Computed values

rhombohedral Ga$_{2}$Ni$_{7}$Sc$_{3}$ (R$\bar{3}$m, No. 166) / DFT-r2SCAN / mean Bader basin volume (Sc): 11.0 Å³ / mean Bader basin volume (Ni): 14.6 Å³ / mean Bader basin volume (Ga): 13.8 Å³